Computed values

Crystal	Space group	Theory	Remark	E_f [eV/atom]
ordered Ta0.5Nb0.5As0.5P0.5	Imm2	PBE	doubtful: it includes the strain energy of another functional's geometry	-0.79
Si4Ge3C	P3m1	rev-vdW-DF2	doubtful: it includes the strain energy of another functional's geometry	0.29